Computed values

Pb2CoReO6 [I4/m]; PBE; crystal density 9.791 g/cm3; ⟨d$_{NN}$⟩ 2.085 Å; unit-cell parameter a 5.556 Å; c lattice constant 8.303 Å; ⟨d$_{NN}$⟩ (Pb site, 12-fold coordination) 2.840 Å